Calculated properties

- monoclinic HfO₂, (Sn(Hf) + W(Hf)) complex, charge +1, spin 1/2, about C1 symmetry, nucleus: Hf with 7 O at 2.04 to 2.29 Å, 3.42 Å from the atom with the most spin: PBEsol on HSE06 geometries (remark: hardly checked against measurements for such a metal; the isotropic part lacks core polarization) ¹⁷⁷Hf isotropic hyperfine parameter a_iso 5.30 MHz, ¹⁷⁷Hf dipolar HFC A_dip (A∥ = A_iso + 2A_dip) 0.67 MHz